Computed values

Ba2WO5 (Pnma)
functional: phonons at Γ and the response to a field (r²SCAN)
effective energy of the polar optical phonons: 54 meV

BaCdSe2 (Pnma)
functional: phonons at Γ and the response to a field (r²SCAN+rVV10)
effective energy of the polar optical phonons: 14 meV

BaZnAsF (P4/nmm), temperature: 300, carriers: electrons, doping: 19
functional: DFT-r2SCAN
effective energy of the polar optical phonons: 28 meV
P-wave modulus M as provided to AMSET: 95 GPa

orthorhombic perovskite strontium stannate (Pnma), temperature: 300, carriers: electrons, doping: 19
functional: DFT-r2SCAN
effective energy of the polar optical phonons: 55 meV
P-wave modulus M as provided to AMSET: 276 GPa

delafossite copper aluminum oxide (R-3m), temperature: 300, carriers: electrons, doping: 19
functional: DFT-r2SCAN
effective energy of the polar optical phonons: 81 meV
P-wave modulus M as provided to AMSET: 304 GPa

SnSe5 (C2/m)
functional: phonons at Γ and the response to a field (r²SCAN+rVV10)
effective energy of the polar optical phonons: 22 meV

LiCd2InSe4 (Cm), temperature: 300, carriers: holes, doping: 19
functional: DFT-r2SCAN
effective energy of the polar optical phonons: 22 meV
P-wave modulus M as provided to AMSET: 61 GPa

pseudobrookite-type magnesium dititanate, temperature: 300, carriers: holes, doping: 19
functional: r²SCAN+U
effective energy of the polar optical phonons: 84 meV
P-wave modulus M as provided to AMSET: 283 GPa